* Al4Ca5 (C2/m, #12), Sn on the Al site (Sn_Al) (next to 1 Al), 1 in 16: LDA substitution energy -1.33 eV
* NiCo2FeB4 (Pm, #6), Ga on the B site (Ga_B) (site 3 of 4), 1 in 16: r2SCAN near-Fermi-level density of states (DOS, window half-width ≈ 0.4 eV) 0.385 states/eV per atom
* Ag2SrTe2 (P-3m1, #164), (10-11)-oriented surface, 3.5 Å film: LDA VBM depth below vacuum 4.26 eV
* RhBiBr6 (C2, #5): rVV10 electron band mass 1.16 m_0